DFT results

Mg-Pd-Al compound MgPd₆Al (P4/mmm) by r2SCAN meta-GGA => R at λ = 450 nm 62 %, R at λ = 550 nm 63 %, R at λ = 633 nm 61 %, R at λ = 650 nm 61 %
Ti-Mo-Co compound Ti₆MoCo₅ (Immm) by r2SCAN meta-GGA => mean Bader atomic volume of titanium 10.0 Å3, mean Bader atomic volume of molybdenum 19.9 Å3, mean Bader atomic volume of cobalt 16.9 Å3